First-principles data

| Compound | Symmetry | Method | DOS near EF (about ±0.2 eV) [states/eV per atom] | avg. Fermi velocity vF [10⁵ m/s] |
|---|---|---|---|---|
| Ag₃Sb | No. 25 | DFT-LDA | 0.274 | 9.042 |